- wurtzite aluminum nitride (space group P6$_{3}$mc), nearest-neighbor V$_\text{Al}$–Sc$_\text{Al}$ pair, net spin moment: 2 μB for charge +1, 3 μB for charge 0, metastable defect configuration for charge 0: HSE06 (remark: the spin is unsure; may be a broken-symmetry spin state; the pair isn't bound at some charges; such values missed their lab check) energy released on relaxing charge state +1 from the equilibrium geometry of charge state 0 to its own 0.51 eV, Huang–Rhys factor on the q = +1 potential energy surface, starting from the q = 0 structure 9.4, effective vibrational quantum ħΩ at charge +1 along the generalized coordinate Q between charge states +1 and 0 40 meV, energy released on relaxing charge state 0 from the equilibrium geometry of charge state +1 to its own 0.46 eV, Huang–Rhys factor on the q = 0 potential energy surface, starting from the q = +1 structure 8.6, effective vibrational quantum ħΩ at charge 0 along the generalized coordinate Q between charge states +1 and 0 38 meV
- amorphous HfO2 on amorphous In2O3, O atom (bonded to 3 In at 2.06 to 2.28 Å; 3.4 Å from the defect's centre; 5.4 Å into the amorphous In2O3 from the interface) at Al on In's site with added H (charge +1; 3.5 Å into the amorphous In2O3 from the interface) in a stack: HSE06 ΔSCF (remark: atoms' shifts narrowly missed their lab check; one small model of the interface; includes a wider rearrangement of the stack) O 1s BE shift vs. the same atom without the defect 0.33 eV
- reaction Ru(CH2CHCHCH2)(PhEt)* → Ru(PhEt)* + CH2CHCHCH2* on Ru(10-15) precovered with 5.9 O per nm², 1.69 nm² cell, PhEt: ethylbenzene: RPBE//rev-vdW-DF2 (remark: the layer rearranges into a higher form than its reference, and a lower one may exist; the search may have missed a lower arrangement of the layer) E$_{a}$ from the adsorbed reactant 0.15 eV, TS energy vs. gas-phase reactant 0.11 eV
- SiMe3(NMe2) adsorbed on TiN(111), with a full layer of F in the places of the next N, molecular adsorption, coverage 1.08 nm⁻²: rev-vdW-DF2 (remark: not checked against measurements; an idealized termination) ΔE$_{ads}$ (negative means binding) -0.43 eV
- SiH$_{2}$Cl$_{2}$ on monoclinic ZrO$_{2}$(001) after fluorination to 7.5 bridging F per square nanometre, molecular adsorption, coverage 0.93 nm⁻²: ωB97M-V//r2SCAN+rVV10 (remark: not checked against measurements; at best metastable, as a reacted form is lower in r2SCAN+rVV10) ΔE$_{ads}$ (negative means binding) -0.73 eV
- H interstitial near the Si(001) interface with HfSiO$_{4}$, 6.8 Å into the amorphous HfSiO4 from interface 1, the upper (001) face of Si against HfSiO4, bonded to 1 O at charge +1, bonded to 1 Hf at charge -1, Fermi level at the VBM of Si, against H2 molecules: HSE06 (remark: one site in one model; not checked against measurements) formation energy (q = +1) -0.28 eV, formation energy (q = -1) 1.57 eV
- cubic boron nitride (space group F$\bar{4}$3m), Fe$_\text{B}$, charge -1, spin 2, about D2d symmetry, nucleus: N with 4 B at 1.56 to 1.59 Å, 3.0 Å from the atom with the most spin, mean of 8 alike: r2SCAN on HSE06 geometries ¹⁴N NQCC -0.19 MHz, N↑ − N↓ in the atom's Voronoi cell 0.006 electrons
- monoclinic Al$_{7}$BN$_{8}$ (space group Cm), Pt$_\text{i}$, alloy with ordered site occupancies: r2SCAN with HSE06 band edges (remark: a lower state may be missing; such peaks were too low in GaN) E$_{em}$ (radiative e⁻ capture, initial charge +1) 2.79 eV
- Ti2AlC (space group P63/mmc), Rh migration by the vacancy mechanism, on Al's site, paired with a vacancy of Al: optB86b-vdW on r2SCAN geometries (remark: not checked against measurements) solute–vacancy binding energy (positive = attractive) 0.23 eV
- Ti atom inserted into amorphous Si$_{3}$N$_{4}$, q = 0, average of the lowest-energy sites of the cells: DD-PBE0 on r2SCAN geometries (remark: not checked against measurements; a learned potential made the glass; the guest binds to a flaw of the glass in some cells; the glass settled further in some cells) E$_{sol}$ (ref. free Ti atom) -4.51 eV
- amorphous indium gallium oxide with an atomic In:Ga ratio of 1:5, O atom (bonded to 1 In and 2 Ga; 2.90 Å from the defect) at an O vacancy (charge 0; the missing O was bonded to 1 In and 2 Ga; nearest metals Ga at 1.5 Å, In at 1.8 Å, Ga at 2.3 Å, Ga at 3.2 Å and Ga at 3.4 Å): LAK on r2SCAN geometries (remark: such values missed their lab check; a learned potential made the glass) ¹⁷O C_Q 4.73 MHz
- W/Ti(0001) (single adatom, 3% biaxial tensile strain): RPBE (remark: the same calculation in r2SCAN+rVV10 missed its lab check on metal adatoms; functionals disagree on its spin) E$_{ads}$ (vs. isolated atom, negative = bound) -5.361 eV
- Si$_{2}$H$_{6}$(ad) → 2 SiH$_{3}$(ad) on Si-terminated Mo$_{3}$Si(110), precovered with 8.9 Si per nm², lateral cell area: 1.35 nm²: r2SCAN+rVV10//rev-vdW-DF2 (remark: not checked against measurements) reaction energy at infinite separation of the adsorbed species -1.44 eV
- InSb (F-43m) with Te on 1.56% of the Sb sites (2.3×10²⁰ cm⁻³), periodic array of neutral dopants, at the undoped r2SCAN+rVV10 lattice, no spin-orbit coupling: r2SCAN (remark: not checked against measurements; the sampled k-points may miss some valleys) E$_{F}$ − E$_{C}$ 0.845 eV
- Zn–S bond cleavage in Zn(OH)(H$_{2}$O)$_{2}$-SH (a cluster model of ZnS) by HBr in aqueous solution, +3 explicit H2O, 1 M etchant in already associated form, alternative to the lowest route found, entering ligand binds the metal first: ωB97M-V/SMD//B3LYP-D4 (remark: this method missed its lab check; the metal has fewer neighbors than in many solids, so may react far more easily than its film; the metal may hold too few waters; ωB97M-V's barriers on metals are below measured ones) maximum Gibbs energy rise from the reactants or any minimum to a later transition state at 25 °C 60.6 kJ mol⁻¹
- layered hexagonal GaN co-doped with 12.5 cat% Sr and 12.5 cat% Sn, held flat, cell and ions relaxed to zero stress, single Ga$_{36}$Sr$_{6}$Sn$_{6}$N$_{48}$ SQS cell: PBEsol (remark: not checked against measurements) unit-cell parameter a 3.473 angstrom, cell parameter c 4.804 angstrom